Within DFT-r2SCAN, YW2O6 (space group Pmc21) is found to have a net spin moment of 0.00 μB/atom. montroydite (HgO) (space group Pnma) was studied in DFT-r2SCAN, where its net spin moment equals 0.00 μB/atom. Within r2SCAN+rVV10, Bi₂Sb (space group P3̄m1) is found to have a net spin moment of 0.00 μB/atom. Within r2SCAN+rVV10, NdIrTe (space group F-43m) (remark: 4f moments left out) is found to have a net spin moment of 0.00 μB/atom. Within DFT-r2SCAN, CsFe₂GeAs (space group I4mm) is found to have a net spin moment of 0.00 μB/atom. Within DFT-r2SCAN, Pd₅Au₂In₂ (space group Cmcm) is found to have a net spin moment of 0.00 μB/atom. Within DFT-r2SCAN, Li₂CN₂ (space group R3̄) is found to have a net spin moment of 0.00 μB/atom. SrSn₂As₂ (space group R3̄m) was studied in DFT-r2SCAN, where its net spin moment equals 0.00 μB/atom.